With DFT-r2SCAN, we obtain for SrAgO2 (Cmmm) an E_f of -1.63 eV/atom. With PET-OMAD-S (machine-learned potential), we obtain for Nb4Ru3Al (P4/mmm) an E_f of -0.19 eV/atom. Calculations on In3NSb2 (P3m1) with DFT-r2SCAN yield an E_f of 0.16 eV/atom. Calculations on Zr2S2SeTe (P3m1) with r2SCAN+rVV10 yield an E_f of -1.58 eV/atom. With DFT-r2SCAN, we obtain for YVOSe2 (C2/m) an E_f of -2.16 eV/atom. Calculations on Zn3Se2Te (C222) with PBEsol+SOC (remark: doubtful: it includes the strain energy of another functional's geometry) yield an E_f of -0.42 eV/atom. With PET-OMat-S (machine-learned potential), we obtain for Al7P3As2Sb2 (R3m) an E_f of -0.39 eV/atom. With MACE-MPA-0 (machine-learned potential), we obtain for AgNi5 (Pmmm) an E_f of 0.14 eV/atom. With AM05, we obtain for Sc2NiTl (P4/mmm) an E_f of -0.40 eV/atom. Calculations on GaAlO3 (R32) with optB88-vdW (remark: doubtful: it includes the strain energy of another functional's geometry) yield an E_f of -2.72 eV/atom. With MACE-MPA-0 (machine-learned potential), we obtain for Ti4Mo (R-3m) an E_f of -0.03 eV/atom. Calculations on Sn2Si2CGe3 (Cm) with DFT-r2SCAN yield an E_f of 0.25 eV/atom. Calculations on Ga2Al2AsSb3 (Cm) with DFT-r2SCAN yield an E_f of -0.30 eV/atom. Calculations on SrCa3Ag6Ga2 (R3m) with DFT-PBEsol yield an E_f of -0.33 eV/atom. Calculations on TiNbSi4C6 (Pmm2) with DFT-HSE06 yield an E_f of -0.14 eV/atom. With MS2, we obtain for NbCo2Cu (P4/mmm) (remark: doubtful: it includes the strain energy of another functional's geometry) an E_f of -0.07 eV/atom.